DFT results

Compound; Space group; System; Functional; Remark; Result
Lu adatom on Al/Lu-terminated C15 Al2Lu(110); -; non-reconstructed surface, lowest-γ termination; PBEsol + transition-state theory with r2SCAN vibrations; "the same calculation in r2SCAN missed its lab check on pure metals' adatoms; its lowest form is Lu on Al's site plus Al adatom; a lower path may exist; this ideal face wouldn't be stable in equilibrium"; "log10 D of the defect itself, not weighted by its concentration, in cm²/s at 300 °C across [1̄10] -19.3; log10 of the surface mass-transport diffusivity δD (cm³/s) at 100 °C across [1̄10], stoichiometric crystal -43.9; log10 of the surface mass-transport diffusivity δD (cm³/s) at 300 °C across [1̄10], stoichiometric crystal -31.6; log10 of the surface mass-transport diffusivity δD (cm³/s) at 400 °C across [1̄10], stoichiometric crystal -28.2"
adsorbed Si atom on B20 RhSi(111) with Si termination; -; non-reconstructed surface, lowest-γ termination; r2SCAN + transition-state theory with r2SCAN vibrations; "this method missed its lab check on pure metals' adatoms; this ideal face wouldn't be stable in equilibrium"; "log10 of the defect diffusion coefficient in cm²/s at 300 °C -9.6; lg(δD) for surface mass transport, δD in cm³/s, T = 100 °C, stoichiometric crystal -33.3; lg(δD) for surface mass transport, δD in cm³/s, T = 300 °C, stoichiometric crystal -24.9; lg(δD) for surface mass transport, δD in cm³/s, T = 400 °C, stoichiometric crystal -22.6"
TaSi2; P6222; Ta vacancy; r2SCAN + transition-state theory with r2SCAN vibrations; "this method missed its lab check on diffusion in compounds; a lower path may exist"; log₁₀(D_d / cm² s⁻¹) of the defect itself at 300 °C, perpendicular to the c axis -47.4
LuSi; Cmcm; point defect Va_{Lu}; PBEsol + transition-state theory with r2SCAN vibrations; the same calculation in r2SCAN missed its lab check on diffusion in compounds; log10(D_defect,b / cm² s⁻¹) at 300 °C -26.1
Mo₃Al; Pm3̄n; point defect Moᵢ; PBEsol + transition-state theory with r2SCAN vibrations; the same calculation in r2SCAN missed its lab check on diffusion in compounds; log10 of the defect diffusion coefficient in cm²/s at 300 °C -5.8
isolated Ti adatom on C54-structured TiSi₂(111) with Si termination; -; ideal cut, with a the shortest axis and c the longest; r2SCAN + transition-state theory with r2SCAN vibrations; "this method missed its lab check on pure metals' adatoms; a lower path may exist; uses lower magnetic states in which it wasn't relaxed; another, rearranged cut of this plane is lower; the path runs obliquely to this direction"; "decimal logarithm of the defect diffusivity in cm²/s for surface migration along [1̄10] at 300 °C -16.6; lg(δD) for surface mass transport parallel to [1̄10], δD in cm³/s, T = 100 °C, stoichiometric crystal -48.3; lg(δD) for surface mass transport parallel to [1̄10], δD in cm³/s, T = 300 °C, stoichiometric crystal -34.9; lg(δD) for surface mass transport parallel to [1̄10], δD in cm³/s, T = 400 °C, stoichiometric crystal -31.2"
PtAl; P2₁3; point defect Alᵢ; RPBE + transition-state theory with r2SCAN vibrations; "the same calculation in r2SCAN missed its lab check on diffusion in compounds; its lowest form is Al on Pt's site plus Pt interstitial"; log10 of the defect diffusion coefficient in cm²/s at 300 °C -6.9
Ni adatom on Al-terminated D513 Ni2Al3(0001); -; non-reconstructed surface, lowest-γ termination; RPBE + transition-state theory with r2SCAN vibrations; "the same calculation in r2SCAN missed its lab check on pure metals' adatoms; this ideal face wouldn't be stable in equilibrium"; "log10 of the defect diffusion coefficient in cm²/s at 300 °C -13.9; lg(δD) for surface mass transport, δD in cm³/s, T = 100 °C, stoichiometric crystal -35.8; lg(δD) for surface mass transport, δD in cm³/s, T = 300 °C, stoichiometric crystal -26.7; lg(δD) for surface mass transport, δD in cm³/s, T = 400 °C, stoichiometric crystal -24.1"
Si adatom on FeB-structured HfSi(001) with mixed Hf–Si termination; -; non-reconstructed surface, lowest-γ termination; PBEsol + transition-state theory with r2SCAN vibrations; "the same calculation in r2SCAN missed its lab check on pure metals' adatoms; a lower path may exist; this ideal face wouldn't be stable in equilibrium"; log10 D of the defect itself, not weighted by its concentration, in cm²/s at 300 °C across [010] -18.2
Si vacancy on the Os/Si-terminated (110) surface of CsCl-type OsSi; -; bulk-truncated surface; PBEsol + transition-state theory with r2SCAN vibrations; "the same calculation in r2SCAN missed its lab check on pure metals' adatoms; this ideal face wouldn't be stable in equilibrium"; "decimal logarithm of the defect diffusivity in cm²/s for surface migration along [001] at 300 °C -7.6; lg(δD) for surface mass transport parallel to [001], δD in cm³/s, T = 100 °C, stoichiometric crystal -52.5; lg(δD) for surface mass transport parallel to [001], δD in cm³/s, T = 300 °C, stoichiometric crystal -37.4; lg(δD) for surface mass transport parallel to [001], δD in cm³/s, T = 400 °C, stoichiometric crystal -33.3"
adsorbed Ir atom on fcc-Ir(331); -; bulk-truncated surface; RPBE + transition-state theory with r2SCAN vibrations; the same calculation in r2SCAN missed its lab check; "decimal logarithm of the defect diffusivity in cm²/s for surface migration along [1̄10] at 300 °C -12.1; base-10 logarithm of the surface mass-transport coefficient δD in cm³ s⁻¹ in the [1̄10] direction at 100 °C -33.9; base-10 logarithm of the surface mass-transport coefficient δD in cm³ s⁻¹ in the [1̄10] direction at 300 °C -25.7; base-10 logarithm of the surface mass-transport coefficient δD in cm³ s⁻¹ in the [1̄10] direction at 400 °C -23.4"
Al vacancy on Al-terminated L12 Al3Zr(110); -; non-reconstructed surface, lowest-γ termination; RPBE + transition-state theory with r2SCAN vibrations; the same calculation in r2SCAN missed its lab check on pure metals' adatoms; "decimal logarithm of the defect diffusivity in cm²/s for surface migration along [001] at 300 °C -9.3; lg(δD) for surface mass transport parallel to [001], δD in cm³/s, T = 100 °C, stoichiometric crystal -25.5; lg(δD) for surface mass transport parallel to [001], δD in cm³/s, T = 300 °C, stoichiometric crystal -19.9; lg(δD) for surface mass transport parallel to [001], δD in cm³/s, T = 400 °C, stoichiometric crystal -18.4"
the Y adatom on Y-terminated CrB-type YSi(010); -; ideal cut, lowest-energy termination; RPBE + transition-state theory with r2SCAN vibrations; "the same calculation in r2SCAN missed its lab check on pure metals' adatoms; uses lower magnetic states in which it wasn't relaxed; this ideal face wouldn't be stable in equilibrium"; "log10 D of the defect itself, not weighted by its concentration, in cm²/s at 300 °C across [001] -12.5; log10 of the surface mass-transport diffusivity δD (cm³/s) at 100 °C across [001], stoichiometric crystal -56.8; log10 of the surface mass-transport diffusivity δD (cm³/s) at 300 °C across [001], stoichiometric crystal -40.1; log10 of the surface mass-transport diffusivity δD (cm³/s) at 400 °C across [001], stoichiometric crystal -35.5"
Rh₂Si; Pnma; point defect Va_{Si}; PBEsol + transition-state theory with r2SCAN vibrations; "the same calculation in r2SCAN missed its lab check on diffusion in compounds; a lower path may exist"; log10(D_defect,b / cm² s⁻¹) at 300 °C -26.1
ZrAl; Cmcm; interstitial Zr; PBEsol + transition-state theory with r2SCAN vibrations; "the same calculation in r2SCAN missed its lab check on diffusion in compounds; its lowest form is Zr on Al's site plus Al interstitial"; base-10 logarithm of the c-axis defect diffusivity in cm²/s at 300 °C -9.4
Al₃Sc; Pm3̄m; Al_Sc–V_Sc defect complex; RPBE + transition-state theory with r2SCAN vibrations; the same calculation in r2SCAN missed its lab check on diffusion in compounds; log10 of the defect diffusion coefficient in cm²/s at 300 °C -26.8
Pt2Al3; P-3m1; Pt-Al divacancy; RPBE + transition-state theory with r2SCAN vibrations; "the same calculation in r2SCAN missed its lab check on diffusion in compounds; a lower path may exist"; log₁₀(D_d / cm² s⁻¹) of the defect itself at 300 °C, perpendicular to the c axis -13.4
Al₂Sc; Fd3̄m; point defect Va_{Sc}; RPBE + transition-state theory with r2SCAN vibrations; the same calculation in r2SCAN missed its lab check on diffusion in compounds; log10 of the defect diffusion coefficient in cm²/s at 300 °C -9.5
PtAl₂; Fm3̄m; point defect Va_{Pt}; r2SCAN + transition-state theory with r2SCAN vibrations; "this method missed its lab check on diffusion in compounds; a lower path may exist"; log10 of the defect diffusion coefficient in cm²/s at 300 °C -26.2
ZrSi; Cmcm; point defect Zrᵢ; r2SCAN + transition-state theory with r2SCAN vibrations; "this method missed its lab check on diffusion in compounds; its lowest form is Zr on Si's site plus Si interstitial; a lower path may exist"; log10 D_d ∥ a (defect diffusivity in cm²/s, T = 300 °C) -14.6
RuSi; Pm3̄m; point defect Siᵢ; r2SCAN + transition-state theory with r2SCAN vibrations; "this method missed its lab check on diffusion in compounds; a lower path may exist"; log10 of the defect diffusion coefficient in cm²/s at 300 °C -3.7
Cu adatom on Al-terminated θ-CuAl2(211); -; non-reconstructed surface, lowest-γ termination; r2SCAN + transition-state theory with r2SCAN vibrations; "this method missed its lab check on pure metals' adatoms; a lower path may exist; this ideal face wouldn't be stable in equilibrium"; log10 D of the defect itself, not weighted by its concentration, in cm²/s at 300 °C across [1̄11] -11.3
Al vacancy on the Al-terminated (210) surface of CsCl-type RhAl; -; non-reconstructed surface, lowest-γ termination; RPBE + transition-state theory with r2SCAN vibrations; the same calculation in r2SCAN missed its lab check on pure metals' adatoms; "log10 D of the defect itself, not weighted by its concentration, in cm²/s at 300 °C across [001] -18.9; log10 of the surface mass-transport diffusivity δD (cm³/s) at 100 °C across [001], stoichiometric crystal -39.9; log10 of the surface mass-transport diffusivity δD (cm³/s) at 300 °C across [001], stoichiometric crystal -28.8; log10 of the surface mass-transport diffusivity δD (cm³/s) at 400 °C across [001], stoichiometric crystal -25.8"
Zr₂Si; I4/mcm; point defect Va_{Zr}; r2SCAN + transition-state theory with r2SCAN vibrations; "this method missed its lab check on diffusion in compounds; uses lower magnetic states in which it wasn't relaxed"; base-10 logarithm of the c-axis defect diffusivity in cm²/s at 300 °C -17.3